First-principles data

With r2SCAN, we obtain for MgGa$_{5}$N$_{6}$ (space group P31m) a V/N of 12 Å³/atom. With r²SCAN+D4, we obtain for 2H-WTe$_{2}$ (remark: with spin-orbit coupling) an energy relative to the most stable decomposition products of 44 meV per atom. Calculations on CsCo$_{2}$As$_{2}$ (space group I4/mmm) (double counting: fixed, bands: r2scan, kelvin: 600, wavelength: 5000) with r²SCAN+DMFT at 600 K with no U on the anions and a fixed double counting, paramagnetic, from the conductivity under 0.5 eV yield a DMFT plasma frequency from the optical conductivity below 0.5 eV of 3.04 eV. Calculations on ordered SrMg$_{2}$In$_{0.75}$Ga$_{0.75}$Al$_{0.5}$N$_{4}$ (space group Pm) with r2SCAN yield a modulus of elasticity in tension of 164 GPa. With HSE06, we obtain for ordered Ga$_{2}$Sn$_{0.5}$Ge$_{0.5}$Te (space group I-42m) (wavelength: 248) a refractive index n at 248 nm from the HSE06 band structure of 2.40 and a Δn at 248 nm (HSE06 bands) of 0.136. With r²SCAN+U, we obtain for CuNi$_{4}$O$_{5}$ (space group C2/m) a V/N of 9 Å³/atom. With HSE06, we obtain for Er$_{2}$HfS$_{5}$ (space group C2/m) (remark: 4f levels left out) a theoretical E$_{g}$ (direct) of 2.24 eV. With HSE06, we obtain for Ca2Bi2O7 (space group Imma) a theoretical band gap of 1.9 eV. Calculations on CdZnSe2 (space group P-4m2) (temperature: 300, grain: 50) with Boltzmann equation in PET-MAD, on a structure that the potential relaxed and DFT didn't yield an orientationally averaged lattice thermal conductivity κ$_{lat}$ with grain-boundary scattering (d = 50 nm, T = 300 K, ML potential, BTE) of 3.01 W/(m K). With r²SCAN+D4, we obtain for NbW$_{2}$B$_{3}$ (space group Cmcm) a G-modulus of 215 GPa and a modulus of elasticity in tension of 532 GPa. Calculations on Ti$_{3}$Po$_{2}$O$_{10}$ (space group P-4m2) with HSE06 yield a theoretical E$_{g}$ (direct) of 2.80 eV, a theoretical band gap in the presence of spin-orbit coupling of 1.90 eV, a volumetric mass density of 6.96 g/cm3 and an energy relative to the most stable decomposition products of 212 meV per atom. Calculations on TlBiSe$_{2}$ (space group R-3m) with HSE06 with spin-orbit coupling where it matters, averaged at 300 K yield an average hole effective mass (HSE06) of 0.18 m0.